{"compound": "gaseous HfMe4", "system": "name: tetramethylhafnium", "method": "B2GP-PLYP-D3(BJ)//ωB97X-D3(BJ)", "remark": "not checked against measurements", "vertical ionisation energy (VIE) [eV]": 9.37, "adiabatic IP [eV]": 8.68}
{"compound": "H interstitial in amorphous In-Ga-Zn-O (In:Ga:Zn = 10:1:1)", "system": "177-atom sample no. 2", "method": "HISS", "remark": "a learned potential made the glass; the activation energy is too high, to judge by measurements", "macroscopic migration barrier, highest saddle on the easiest long-range path minus deepest-site energy, q = +1 [eV]": 1.93}